Within ωB97M-V//r2SCAN+rVV10, the reaction PH3(g) + Cl* → PH2* + HCl(g) (exchange with a surface group; the two bonds swap partners) at a surface Si atom on Cl-terminated Si(110) (in-plane supercell area 1.25 nm²) (remark: not checked against measurements; includes the strain of a crowded layer) is found to have an activation barrier relative to the adsorbed state of 3.46 eV, an ETS relative to separated reactants of 3.26 eV, an Ea,rev (from adsorbed products) of 2.95 eV and an effective energy barrier including the desorption step (largest climb from any state to any later state) of 3.46 eV. The reaction Hf-O-H* + Sn(NMe2)4 → Hf-O-Sn(NMe2)3* + HNMe2 (next cycle's ligand exchange; following O-H* + HfCl4 → O-HfCl3* + HCl and then O-HfCl3* + H2O → O-HfCl2(OH)* + HCl and then O-HfCl2(OH)* + H2O → O-HfCl(OH)2* + HCl and then O-HfCl(OH)2* + H2O → O-Hf(OH)3* + HCl; the grafted Hf is bonded to one O and one OH of the surface) on α-cristobalite SiO₂(101) terminated by 4.9 non-geminal single silanol groups per nm² (in-plane supercell area 1.63 nm²) was studied in r2SCAN+rVV10 (remark: this method missed its lab check on barriers), where its activation barrier relative to the adsorbed state equals 0.04 eV, its ETS relative to separated reactants equals -1.63 eV, its Ea,rev (from adsorbed products) equals 0.80 eV and its effective energy barrier including the desorption step (largest climb from any state to any later state) equals 1.25 eV.